First-principles data

At the PET-OMat-S (machine-learned potential) level, WCrB8 (space group C2/m, No. 12) (under biaxial strain of -4.5% in the (100) plane) shows an energy relative to the unstrained cell of 71.49 meV/atom and a mean in-plane stress, positive in tension of -34.63 GPa.
According to DFT (PBEsol), Ba2ZrTiO6 (space group Pmm2) (remark: doubtful: it includes the strain energy of another functional's geometry) has a formation energy of -3.27 eV per atom.
At the rev-vdW-DF2 level, GeSb2Te4 (space group R3m, No. 160) (+3% [1-100] uniaxial strain) shows a lattice constant a of 4.368 Å, a lattice constant c of 40.74 Å, a density of 6.230 g/cm³, a mean distance to the nearest neighbour of 2.994 Å, a shortest distance from Te to its first shell of neighbours of 2.852 Å and a longest distance from Te to its first shell of neighbours of 3.266 Å. As measured, unstrained GeSb2Te4 (stable, layered, R-3m) has a density of 6.467 g/cm³ (calculated from lattice parameters).
According to MACE-MPA-0 (machine-learned potential), Pb2AlNbO6 (space group P4/mmm, No. 123) has a volume of 12.8 Å³ per atom.
At the MACE-MPA-0+D3(BJ) (machine-learned potential) level, CdI2-type HfSe2 (under biaxial strain of +3% in the (0001) plane) shows a volume of 25.2 Å³ per atom.
According to r2SCAN meta-GGA, Pd4Co2Si3 (space group Amm2, No. 38) (spin polarization neglected) has a density of states within about 0.2 eV of the Fermi level of 0.629 states/eV per atom.
At the rigid-ion Morse (force field) level, cuprite (Cu2O) (sheared by +4.5% between the [001] and [110] axes) shows an energy relative to the unstrained cell of 1.640 meV/atom and a shear stress of 0.917 GPa.
At the PET-OMat-S (machine-learned potential) level, NbCrN2 (space group P3m1, No. 156) shows a shear modulus (Hill average) of 38.51 GPa, a Young's modulus (Hill average) of 108.4 GPa, an elastic constant C11 of 244.4 GPa, an elastic constant C12 of 166.9 GPa, an elastic constant C13 of 160.9 GPa and an elastic constant C33 of 307.3 GPa.
At the GFN1-xTB (tight binding) level, SnSi4C5 (space group P3m1, No. 156) shows a hole mass (harmonic mean over directions) of 1.168 m_e, a shear modulus (Hill average) of 121.6 GPa, a Young's modulus (Hill average) of 303.3 GPa, an elastic constant C11 of 399.4 GPa and an elastic constant C12 of 125.4 GPa.
According to MACE-MPA-0+D3(BJ) (machine-learned potential), ZnO (space group P6_3/mmc, No. 194) has a formation energy of -1.29 eV per atom. In experiments on ZnO (wurtzite, P63mc), the formation enthalpy is -1.816 eV/atom (298.15 K).
At the PET-MAD-S 1.6 (machine-learned potential) level, YInB2N4 (space group P2/m, No. 10) shows a shear modulus (Hill average) of 35.20 GPa and a Young's modulus (Hill average) of 96.47 GPa.
According to rigid-ion Morse (force field), GeSi2O6 (space group C2, No. 5) (under biaxial strain of -2.25% in the (100) plane, other dimensions fixed) has an energy relative to the unstrained cell of 3.484 meV/atom and a mean in-plane stress, positive in tension of -1.929 GPa.
According to DFT-LDA, Mg2CdHg2Se5 (space group I-4m2, No. 119) has a density of 5.915 g/cm³, a mean distance to the nearest neighbour of 2.583 Å, a lattice constant a of 4.261 Å, a lattice constant c of 29.59 Å and a mean distance from the Se site to its 4 nearest neighbours of 2.595 Å.
At the vdW-DF-cx level, Li2BaTa2O7 (space group I4/mmm, No. 139) (uniaxial ε_[110] = +1.5%, ε_⊥ = 0) shows a hole mass (harmonic mean over directions) of 1.422 m_e.
At the DFT-LDA level, Ba2OI2 (space group Ibam, No. 72) shows a bulk modulus of 31 GPa.
At the GFN1-xTB (tight binding) level, InGa5Sc2N8 (space group P-42m) (+2% uniaxial strain along [001]) shows a volume of 12.0 Å³ per atom.
According to r2SCAN meta-GGA, ZrMo3C2N2 (space group P-3m1, No. 164) (under biaxial strain of +3% in the (11-20) plane) has a volume of 11.4 Å³ per atom.
At the GFN1-xTB (tight binding) level, Ga3AlAs4 (space group P3m1, No. 156) (under biaxial strain of +1% in the (0001) plane) shows a volume of 23.8 Å³ per atom.
According to mBJ, Mg2SeSO8 (space group Amm2, No. 38) has a mean electron effective mass of 0.91 electron masses.
At the r2SCAN+D3(BJ) level, 2H-CuGaO2 (space group P63/mmc) (remark: doubtful: it includes the strain energy of another functional's geometry) shows an energy relative to the Cmmm (form 1) structure of -267.2 meV/atom.
According to MACE-MPA-0 (machine-learned potential), Mg2SnZrS2O4 (space group I4/m, No. 87) has a volume of 15.8 Å³ per atom.
According to HSE06@PBE, NaCaLaCl6 (space group P312, No. 149) (remark: doubtful) has a calculated smallest direct gap of 8.110 eV.
At the DFT (PBE) level, a 2D sheet of TiS2 shows an electron affinity of 5.72 eV.
According to CHGNet 0.3.0+D3(BJ) (machine-learned potential), TiSn2S6 (space group P-3m1, No. 164) (under biaxial strain of +0.8% in the (0001) plane) has an energy relative to the unstrained cell of 0.915 meV/atom and a mean in-plane stress, positive in tension of 0.777 GPa.